First-principles data

Q: What does rev-vdW-DF2 give for Ge2SbGaTe5 (P3m1) (+3% biaxial (0001) strain at constant perpendicular cell length)?
A: The strain energy is 14.19 meV per atom and the average in-plane stress (tensile positive) is 2.558 GPa.

Q: What does MACE-MPA-0 (machine-learned potential) give for W2MoSi6 (C222) ([100] axis strained uniaxially by +3%)?
A: The strain energy is 15.53 meV per atom and the stress along the uniaxial loading direction (positive for tension) is 11.77 GPa.

Q: What does PET-OMat-S (machine-learned potential) give for WAl4 (Cm) (+1% biaxial strain in the (010) plane, other dimensions held)?
A: The strain energy is 2.814 meV per atom and the average in-plane stress (tensile positive) is 2.746 GPa.

Task: estimate the MACE-MPA-0 (machine-learned potential) result for a two-dimensional (2D) nanosheet of TiF3 (under an in-plane biaxial strain of +2%).
Answer: strain energy 1.309 meV per atom and average in-plane stress (tensile positive) 0.403 N/m

Task: estimate the PET-OMAD-S (machine-learned potential) result for ordered Sc0.6In0.4N (R-3m) ((0001) plane strained biaxially by +1.2%).
Answer: strain energy 4.375 meV per atom and average in-plane stress (tensile positive) 4.885 GPa

Task: estimate the PET-OMat-S (machine-learned potential) result for Ca2RuO4 (Cmce) (+2% biaxial (001) strain at constant perpendicular cell length).
Answer: strain energy 9.737 meV per atom and average in-plane stress (tensile positive) 5.837 GPa

Q: What does MACE-MPA-0 (machine-learned potential) give for Zr2SiPb (Pmn2_1) ([010] axis strained uniaxially by -3%)?
A: The strain energy is 4.853 meV per atom and the stress along the uniaxial loading direction (positive for tension) is -2.522 GPa.

Q: What does PET-OMat-S (machine-learned potential) give for TbCo2Ni3 (Cmmm) ((100) plane strained biaxially by +1%)?
A: The strain energy is 2.043 meV per atom and the average in-plane stress (tensile positive) is 2.355 GPa.

Q: What does PET-OMAD-S (machine-learned potential) give for β-Nb2N (P-31m) (-2.4% biaxial strain in the (0001) plane)?
A: The strain energy is 16.17 meV per atom and the average in-plane stress (tensile positive) is -8.354 GPa.

Task: estimate the PET-OMAD-S (machine-learned potential) result for LaFe4P12 (Im-3) ([111] axis strained uniaxially by -0.8%).
Answer: strain energy 0.770 meV per atom and stress along the uniaxial loading direction (positive for tension) -2.204 GPa

Q: What does MACE-MPA-0 (machine-learned potential) give for A-type Pr2O3 (P-3m1) (+2% biaxial (10-10) strain at constant perpendicular cell length)?
A: The strain energy is 9.874 meV per atom and the average in-plane stress (tensile positive) is 4.674 GPa.

Task: estimate the PET-OMAD-S (machine-learned potential) result for BaPbZr2O6 (I4mm) (+1.6% biaxial (001) strain at constant perpendicular cell length).
Answer: strain energy 7.430 meV per atom and average in-plane stress (tensile positive) 4.919 GPa

Task: estimate the PET-MAD-S 1.6 (machine-learned potential) result for ordered Sn0.125Si0.875 (P3m1) ((0001) plane strained biaxially by -2%).
Answer: strain energy 9.838 meV per atom and average in-plane stress (tensile positive) -3.742 GPa

Q: What does MACE-MPA-0 (machine-learned potential) give for In7AlP7As (Pm) (+1.5% biaxial strain in the (001) plane, other dimensions held)?
A: The strain energy is 5.894 meV per atom and the average in-plane stress (tensile positive) is 2.329 GPa.

Q: What does PET-OMat-S (machine-learned potential) give for ordered PbZr0.5Ti0.5O3 (P4mm) ([100] axis strained uniaxially by -0.8%)?
A: The strain energy is 0.407 meV per atom and the stress along the uniaxial loading direction (positive for tension) is -1.121 GPa.

Task: estimate the SevenNet-0 (machine-learned potential) result for RuNi (R-3m) (+3% biaxial (0001) strain at constant perpendicular cell length).
Answer: strain energy 39.86 meV per atom and average in-plane stress (tensile positive) 15.55 GPa